free-standing (111) slab of polar orthorhombic (Pca21) Hf0.5Zr0.5O2 with 5 cation layers, polar axis c, Hf and Zr in alternate planes, with 5 H2O taken up on each face per 45 Å² cell | r²SCAN on r²SCAN+rVV10 geometries (remark: not checked against measurements; includes the effect of the field from its faces' net charge) | surface excess energy per unit area relative to the parent crystal and gaseous H2O at 0 K, averaged over both sides -0.437 J m-2 | energy with respect to the bulk monoclinic (P21/c) phase and isolated H2O at 0 K -69.3 meV per cation
2 QL α-In2Se3 film (AbBcA BaCcB from bottom to top, four-coordinate sides on the outside), at -4% biaxial strain, sites lettered from the bottom, anions in capitals | optB86b-vdW (remark: not checked against measurements; a layer's own planes slip at some shifts, so it may keep its form only by symmetry) | calculated energy band gap 0.51 eV
In-Ga-Zn oxide (amorphous, 3:1:2 metal atomic ratio), O atom (bonded to 2 Ga and 2 Zn; 3.48 Å from the defect) at interstitial H (charge -1; as a hydroxyl; nearest metals Zn at 2.5 Å, Ga at 2.9 Å, In at 2.9 Å, Ga at 2.9 Å and In at 3.0 Å) | r²SCAN (remark: not checked against measurements; a learned potential made the glass; it may ionize in a larger cell; metals trap two of the electrons, and in HSE06 such forms are almost never as stable as charge +1; without the cell's charged background, about 0.2 eV higher per unit of positive charge; with the core hole its sign may differ) | initial-state O 1s core-level binding energy shift relative to the O average in the defect-free film 1.33 eV | ΔEB(O 1s, initial state) with respect to the same site in the defect-free cell 0.72 eV
gas-phase reaction SiH3(NMe2) + H2O → SiH2(NMe2)(OH) + H2 | PBE0-D3(BJ) (remark: not checked against measurements; the barrier from the reactants' complex may be much higher) | enthalpy of activation at 298 K (one step, relative to separated reactants) 115.8 kJ mol⁻¹ | Eyring activation entropy of one step at 298 K and 1 bar, with separated reactants as reference -157 J/(mol K)
gaseous RhCp(CO)(N2), name: carbonyl(cyclopentadienyl)(dinitrogen)rhodium | ωB97M-V//ωB97X-D3(BJ) | E(cation//cation) − E(cation//neutral) -0.31 eV
gaseous SnH2Ph, name: dihydrido(phenyl)tin | ωB97M-V without VV10//ωB97X-D3(BJ) | molecular dipole moment 0.87 D
adsorbed H atom on RuAl(100) with Al termination, 1.4 H atoms/nm², most stable site | rev-vdW-DF2 | largest atomic displacement in the host lattice 0.29 Å | energy cost of distorting the host lattice 0.25 eV
Σ65 (740)[001] symmetric tilt grain boundary in fcc Rh | r²SCAN (remark: not checked against measurements) | ideal work of separation 3.95 J m-2
nickel monosilicide (NiSi) (Pnma), N at an interstitial site (N_i), under 1 bar each of NH3 and H2, if no compound forms | r²SCAN+rVV10 on rescaled r²SCAN geometries (remark: not checked against measurements) | log₁₀ ceq (dissolved N atoms per host atom, T = 100 °C) -32.2 | log₁₀ ceq (dissolved N atoms per host atom, T = 400 °C) -17.5 | log₁₀ ceq (dissolved N atoms per host atom, T = 800 °C) -10.5
GeH4 adsorbed on hydroxylated m-HfO2(-111), 2.3 terminal + 2.3 bridging OH nm⁻², coverage 0.76 per nm², intact | r²SCAN+rVV10 | E_def,surf 0.02 eV | adsorbate preparation energy 0.01 eV | E_int between the deformed adsorbate and surface -0.50 eV | adsorption energy contribution from nonlocal vdW correlation -0.21 eV | ZPE change on adsorption 0.06 eV | maximum harmonic frequency of the adsorbate 2177 cm-1
hydroxylated h-La2O3(0001) with 10.0 OH/nm², reaction O-H* + ZrCp(NMe2)3 → O-Zr(C5H5)(NMe2)2* + HNMe2 (first ligand exchange), 1.20 nm² cell | transition-state theory on rev-vdW-DF2//r²SCAN+rVV10 (remark: r2SCAN+rVV10 missed its lab check on barriers) | log10 of the rate coefficient in s⁻¹ for crossing the barrier out of the adsorbed state at 100 °C 9.7 | log10 of the rate coefficient in s⁻¹ for crossing the barrier out of the adsorbed state at 200 °C 10.3 | log10 of the rate coefficient in s⁻¹ for crossing the barrier out of the adsorbed state at 300 °C 10.6 | log10 of the rate coefficient in s⁻¹ for crossing the barrier out of the adsorbed state at 400 °C 10.9
polar orthorhombic (Pca21) HfO2 with Er on 12.5% of the cation sites and compensating vacancies on 3.12% of the O sites, stress-free, one quasi-random Hf28Er4O62 cell, uniform polarization reversal through the tetragonal structure | HSE06 on r²SCAN+rVV10 geometries (remark: 4f levels left out) | calculated energy band gap (at the transition state) 5.64 eV